DFT results

Compound; Space group; Case; Theory; Remark; Result
beta-gallium oxide; -; gallium self-interstitial; DFT-HSE06; -; "(3+/+) defect level above the top of the valence band 3.55 eV; (3+/+) defect level below the bottom of the conduction band 0.66 eV"
MgZnSe2; #156; manganese at the magnesium position, in the growth regime where the defect forms most readily; r2SCAN+rVV10 with HSE06 band edges; further charges may be stable; "formation energy (charge +2, Fermi level at VBM) 0.65 eV; formation energy (charge 0, Fermi level at VBM) 0.04 eV"
NaPb2OsO6; #14; osmium-189 Mössbauer spectra; DFT-r2SCAN; -; "quadrupole coupling eQV_zz at the Os site -3.27 mm/s; zz component of the Os electric-field-gradient tensor in its principal axis system -4.59 ×10²¹ V/m²; EFG asymmetry parameter η at the Os site 0.94"
amorphous Bi55Al23Nb22 oxide; -; -; DFT-r2SCAN; a learned potential made the glass; ε(0) 28.347
EuMn2O3; #164; -; r2SCAN+U; -; "TN 155 K; mean-field ordering temperature 207 K; Weiss temperature θW -92 K; magnon bandwidth W 23 meV; maximum magnon velocity 4.1 km/s"
Cu3Ta7O19; #176; -; r2SCAN with spin–orbit coupling; The undoped crystal's own electrons and holes change the coefficient by 10 μV/K or more up to 10¹⁸ per cm³ at 900 K, and the second set's often at heavier doping and lower temperature too. Those values hang on the gap, and on giving electrons and holes the same relaxation time. r2SCAN usually makes a gap too narrow. In the DFT code and without spin-orbit coupling, HSE06 gives these bands a gap of 2.45 eV; undoped Seebeck coefficient α at 600 K (scattering rate ∝ DOS) -1127 μV/K
Ir2AuSn4; #166; iridium-193 Mössbauer spectra; DFT-r2SCAN; -; "Mössbauer quadrupole splitting of iridium -1.47 mm/s; zz component of the Ir electric-field-gradient tensor in its principal axis system -9.52 ×10²¹ V/m²; EFG asymmetry parameter η at the Ir site 0.00"
Sc2Ir3Si; #194; -; DFT-r2SCAN; -; "magnitude of CQ(Ir) 519 MHz; highest NQR transition frequency for Ir 285 MHz"
Ba2Mg(BO3)2; R-3m; electrons; HSE06 with spin–orbit coupling; -; "Seebeck coefficient (1e+18 cm⁻³ doping, 600 K) -656 μV/K; Seebeck coefficient (1e+19 cm⁻³ doping, 600 K) -459 μV/K; Seebeck coefficient (1e+20 cm⁻³ doping, 600 K) -270 μV/K; Seebeck coefficient (1e+21 cm⁻³ doping, 600 K) -103 μV/K"
CaCo4Zn8; #139; -; r2SCAN with spin–orbit coupling; -; "anisotropy constant K 0.040 MJ/m³; MCA energy 0.011 meV per magnetic atom; μ₀H_K 0.29 T; κ (magnetic hardness) 0.65; theoretical maximum energy product 24 kJ/m³"
non-crystalline B30Co16Fe54; -; -; DFT-r2SCAN; "a learned potential made the glass; the density missed its lab check"; "mean coordination by solid-angle shells 11.975; mean bond length by solid-angle shells 2.398 Å"
Sr2AuZn; P21/m; -; DFT-r2SCAN; -; "zz component of the Au electric-field-gradient tensor in its principal axis system 14.3 ×10²¹ V/m²; EFG asymmetry parameter η at the Au site 0.98; magnitude of CQ(Au) 189 MHz; highest NQR transition frequency for Au 108 MHz"
V5CoIr4; #123; -; r2SCAN with spin–orbit coupling; -; "anisotropy constant K 1.58 MJ/m³; MCA energy 0.33 meV per magnetic atom"
CeEuCoH6; #216; europium-151 Mössbauer spectra; DFT-r2SCAN; -; "Eu isomer shift relative to EuF3 -10.2 mm/s; quadrupole coupling eQV_zz at the Eu site -0.50 mm/s; zz component of the Eu electric-field-gradient tensor in its principal axis system -0.40 ×10²¹ V/m²; EFG asymmetry parameter η at the Eu site 0.00"
tantalum trisulfide; #11; -; r2SCAN with spin–orbit coupling; The undoped crystal's own electrons and holes change the coefficient by 10 μV/K or more up to 10¹⁹ per cm³ at 300 K, up to 10²⁰ at 600 K and up to 10²⁰ at 900 K, and the second set's often at heavier doping and lower temperature too. Those values, of which some even have their sign reversed, hang on the gap, and on giving electrons and holes the same relaxation time. r2SCAN usually makes a gap too narrow. HSE06 gives these bands a gap of 0.49 eV; intrinsic Seebeck coefficient along the least conductive principal axis at 900 K -28 μV/K
SrNi2AsN; #63; -; r2SCAN with spin–orbit coupling; -; "anisotropy constant K 0.58 MJ/m³; MCA energy 0.13 meV per magnetic atom"